According to HSE06, Ag8In3(100) [No. 12] (9.0 Å film) (remark: doubtful: it includes the strain energy of another functional's geometry) has a surface energy of 0.90 J/m2.
At the MACE-MPA-0 (machine-learned potential) level, Cu3Co2Pt4 [C2/m] shows an energy of formation of -0.07 eV/atom.
According to r2SCAN+rVV10, a Sb_Se center (site 6 of 8) in ordered Hf0.5Zr0.5TaSe4 [No. 8] (1 in 16) has a lattice constant a of 25.76 Å, a lattice constant b of 3.614 Å, a lattice constant c of 6.297 Å, a mean distance from the doped site to its 3 nearest neighbours of 2.828 Å and a change in volume per atom of 0.821 %.
At the vdW-DF2 level, Cs2VF4(001) [No. 139] (7.3 Å film) (remark: not the ground state) shows a work function of 1.84 eV.